| crystal | symmetry | case | functional | result |
|---|---|---|---|---|
| PbAlO4B | Pnma | CB electrons | r²SCAN + SOC | Seebeck coefficient at 300 K and a carrier concentration of 1e+18 cm⁻³ -638 uV/K; Seebeck coefficient at 300 K and a carrier concentration of 1e+19 cm⁻³ -440 uV/K; Seebeck coefficient at 300 K and a carrier concentration of 1e+20 cm⁻³ -245 uV/K; Seebeck coefficient at 300 K and a carrier concentration of 1e+21 cm⁻³ -72 uV/K |
| NbNaSeS | P63mc | at a temperature of 600 K | r2SCAN | lattice thermal conductivity 4.8 W/(m K); phonon thermal conductivity of the isotopically pure crystal 4.9 W/(m K); lattice thermal conductivity of a polycrystal with 100 nm grains 3.7 W/(m K); lattice contribution to the thermal diffusivity 2.3 mm²/s; isochoric volumetric heat capacity 2.11 MJ/(m³ K); heat-capacity-weighted anharmonic linewidth (% of frequency) 2.0 |
| AlBaSi5O2N7 | P1 | - | r2SCAN | formation enthalpy -1.78 eV/atom |
| TmO2H2Cl | P21/m | CB electrons | HSE06 | maximum PF/τ at 300 K 4.2 ×10¹⁰ W/(m K² s); maximum PF/τ at 600 K 12 ×10¹⁰ W/(m K² s); maximum PF/τ at 900 K 22 ×10¹⁰ W/(m K² s) |